DFT results

ordered Mg0.25Cd0.25Hg0.5Te [P-42m, tetragonal]; MACE-MPA-0 (machine-learned potential); bulk elastic modulus 35 GPa
ZnHfS3 [R-3c, rhombohedral]; MACE-MPA-0 (machine-learned potential); bulk elastic modulus 85 GPa
TiZrGe [Pmm2]; DFT-PBEsol; bulk elastic modulus 128 GPa
HfTiNS [P6_3mc, hexagonal]; MACE-MPA-0 (machine-learned potential); bulk elastic modulus 145 GPa
AlPS2Te2 [P1, triclinic]; PET-OMAD-S (machine-learned potential); bulk elastic modulus 19 GPa
Zr6BSi2 [P-62m]; MACE-MPA-0 (machine-learned potential); bulk elastic modulus 125 GPa
MoSi5C6 [P3m1, trigonal]; DFT-PBEsol; bulk elastic modulus 224 GPa
CoNi3 [I4/mmm]; EAM (force field); bulk elastic modulus 180 GPa